First-principles data

formula & space group & method & result \\
\hline
C14H20N2S2 & P21/c & r2SCAN+rVV10 & m_h* along c 3.6 m0; hole effective mass along b 4.2 m0 \\
RbTiI3 & P1 & r2SCAN+U+rVV10 & effective mass of holes in the a direction 2.0 m0 \\
ZnCm2TiO6 & P21/c & DFT-r2SCAN & m_h at 7° to the (001) plane normal 6.4 m0; hole effective mass along b 14 m0; hole mass 7° off the a-axis 15 m0 \\
AcBeAlO4 & I-4 & DFT-r2SCAN & effective hole mass parallel to the ab plane 1.5 m0; m_h* along c 3.6 m0 \\
RaSr3Ti4O12 & P4/mmm & DFT-r2SCAN & effective hole mass parallel to the ab plane 2.1 m0; m_h* along c 2.5 m0 \\
CaHgI4 & P2/m & r2SCAN+rVV10 & hole effective mass along b 0.61 m0; hole effective mass m_h* at 22° from the (100) normal 2.1 m0; hole mass m_h at 20 degrees from [10−1] 3.4 m0 \\
RbBiBeS3 & P21/m & r2SCAN+rVV10 & hole effective mass along b 0.88 m0; hole mass m_h at 5 degrees from [101] 1.4 m0; hole mass m_h at 7 degrees from [10−1] 10 m0 \\
CsW3Cl9 & P-3 & r2SCAN+U+rVV10 & effective hole mass parallel to the ab plane 4.9 m0; m_h* along c 3.2 m0 \\
Tb(OH)2Cl & P21/m & DFT-r2SCAN & hole mass 5° off the a-axis 0.83 m0; hole effective mass along b 3.4 m0; m_h at 5° to the (001) plane normal 3.9 m0 \\
GaGeAsSe & P3m1 & r2SCAN+rVV10 & effective hole mass parallel to the ab plane 1.2 m0; m_h* along c 0.11 m0 \\
Li2ZnGeS4 & Pna21 & DFT-r2SCAN & effective mass of holes in the a direction 0.78 m0; hole effective mass along b 2.1 m0; m_h* along c 2.6 m0 \\
GaC5NH5I3 & P-1 & r2SCAN+rVV10 & hole effective mass along [1−10] 2.8 m0; hole mass m_h at 12 degrees from [110] 42 m0 \\
monoclinic potassium ytterbium double tungstate & - & DFT-r2SCAN & hole effective mass m_h* at 8° from the (100) normal 5.8 m0; hole effective mass along b 9.0 m0; hole eff. mass (8° from c) 9.9 m0 \\
GeTeSe & P1 & r2SCAN+rVV10 & hole mass 5° off the a-axis 0.35 m0; hole mass m_h at 8 degrees from [011] 2.4 m0; hole mass m_h at 12 degrees from [1−11] 5.8 m0 \\
Cs3NaNp2S6 & C2/m & r2SCAN+rVV10 & hole effective mass m_h* at 9° from the (100) normal 4.4 m0; hole eff. mass (9° from c) 14 m0 \\
AgCuS & Pnma & DFT-r2SCAN & hole effective mass along b 0.29 m0; m_h* along c 1.1 m0; effective mass of holes in the a direction 4.4 m0 \\
ordered Cs0.5K0.5Cl3 & P2/m & r2SCAN+rVV10 & hole mass m_h at 20 degrees from [101] 4.9 m0; hole mass m_h at 5 degrees from [10−1] 7.9 m0; hole effective mass along b 13 m0 \\
SrSn2Se4 & I222 & r2SCAN+rVV10 & effective mass of holes in the a direction 0.48 m0; hole effective mass along b 1.4 m0; m_h* along c 2.2 m0 \\
C13H20Br2O5 & P1 & r2SCAN+rVV10 & hole effective mass m_h* at 20° from the (100) normal 9.4 m0; hole mass m_h at 15 degrees from [11−1] 13 m0; hole mass m_h at 16 degrees from [011] 45 m0 \\
Ho2ZrS5 & Pnma & DFT-r2SCAN & m_h* along c 0.52 m0; hole effective mass along b 0.82 m0; effective mass of holes in the a direction 0.93 m0 \\
TlBr5 & Cm & r2SCAN+rVV10 & hole mass 2° off the a-axis 0.92 m0; hole effective mass along b 1.3 m0; m_h at 2° to the (001) plane normal 11 m0 \\
Rb3AcV2O8 & P-3m1 & DFT-r2SCAN & effective hole mass parallel to the ab plane 5.7 m0; m_h* along c 10 m0 \\
X1 phase yttrium oxyorthosilicate & - & DFT-r2SCAN & hole effective mass along b 1.8 m0; hole eff. mass (2° from c) 3.5 m0 \\
ZnPdScO4 & C2/c & DFT-r2SCAN & hole effective mass m_h* normal to the (001) plane 1.6 m0; hole effective mass along b 6.0 m0; effective mass of holes in the a direction 10 m0 \\